First-principles data

With PBEsol, we obtain for GaF₃ [#166] a mean electron mass of 0.39 electron masses.